Computed values

| compound | symmetry | method | result |
|---|---|---|---|
| C10H16O | P21 | r2SCAN+rVV10 | electron effective mass along b 7.7 m_0; m_e* (8° from [10−1]) 16 m_0 |
| KTiHF6 | P1 | r²SCAN | electron m* at 2° relative to the a axis 28 m_0 |
| Cs2BeBr4 | P21/m | r2SCAN+rVV10 | electron effective mass along b 0.37 m_0; effective mass of electrons in the plane perpendicular to that direction 0.36 m_0 |
| Zr3Ni4As4 | I-42m | r²SCAN | electron mass m* in the basal (ab) plane 0.60 m_0; electron mass parallel to the c-axis 2.0 m_0 |
| LaBi5O9 | Cm | r2SCAN+rVV10 | electron effective mass along b 0.78 m_0; electron mass parallel to the c-axis 0.87 m_0; electron effective mass m* parallel to the reciprocal axis a* 44 m_0 |
| FrLiCdO2 | C2/m | r²SCAN | electron effective mass along b 0.24 m_0; CB effective mass m_e* at 17° from the a* direction 0.27 m_0; m_e* (17° from [001]) 0.39 m_0 |
| NaCaPaO4 | Imma | r²SCAN | electron effective mass along b 3.6 m_0; electron mass parallel to the c-axis 38 m_0; electron effective mass along the a axis 43 m_0 |
| ordered Ba0.75Sr0.25MgF4 | Cm | r²SCAN | CB effective mass m_e* at 13° from the a* direction 0.51 m_0; m_e* (13° from [001]) 0.57 m_0; electron effective mass along b 0.61 m_0 |